First-principles data

At the ωB97M-V//r2SCAN+rVV10 level, the reaction O-H* + HfCp(NMe2)3 → O-Hf(C5H5)(NMe2)2* + HNMe2 (HfCp(NMe2)3 = (cyclopentadienyl)tris(dimethylamido)hafnium) at a full inhibitor layer of 1-octanethiol (bound by OctSH + OH* → C8H17S* + H2O; 4.2 per nm²), less one molecule per cell, on OH-terminated amorphous HfO2 (6.7 OH nm⁻²) (1.19 nm² cell) (remark: not checked against measurements; a spectator ligand has slipped on or left its metal; a surface atom is drawn up, over an unknown barrier; one patch of a glass that a learned potential made) shows a ΔE, separated reactants → adsorbed products of 0.52 eV.